Computed values

According to rev-vdW-DF2, SiI2CH3 adsorbed on Sc/Si-terminated ScSi(010) (axes c < a < b) (remark: some starts fell apart, so it may be short-lived) has a nearest-neighbour Si_ads–Sc_surf distance of 2.73 Å, a nearest-neighbour I_ads–Sc_surf distance of 2.96 Å, a r(C–H) within the adsorbate of 1.10 Å, a r(C–Si) within the adsorbate of 1.91 Å and a longest silicon-iodine bond length in the adsorbate of 2.87 Å.